| Formula | Space group | Theory | Conduction-band density of states effective mass [m_0] | Smallest principal value of the conduction-band effective mass tensor [m_0] | Largest principal value of the conduction-band effective mass tensor [m_0] | Energy separation to the next conduction band at the CBM [eV] | Density of states effective mass of holes m_dh [m_0] | Smallest principal effective mass of holes [m_0] |
|---|---|---|---|---|---|---|---|---|
| NbS2ICl | Cm | r2SCAN+rVV10 | 2.37 | 0.88 | 6.00 | 0.35 | 5.33 | 0.20 |
| Sc3Ga5O12 | Pm | DFT-r2SCAN | 0.40 | 0.37 | 0.48 | 0.85 | 7.52 | 2.10 |